[DFT (r2SCAN)] FeCsS2 (space group Immm), +1.5% uniaxial strain along [010]: longest S bond length in the first coordination shell = 2.239 Å, average lateral strain = -0.207 %
[PBE+D3(BJ)] HfPtS4 (space group P2/m), -1% biaxial strain in the (100) plane: longest S bond length in the first coordination shell = 2.534 Å, ε_⊥ (normal to the (100) plane) = 0.871 %
[DFT (PBE)] PbSnSTe (space group Pmmn): longest S bond length in the first coordination shell = 3.127 Å
[DFT (r2SCAN)] Sr2SnS4 (space group Ama2): longest S bond length in the first coordination shell = 2.426 Å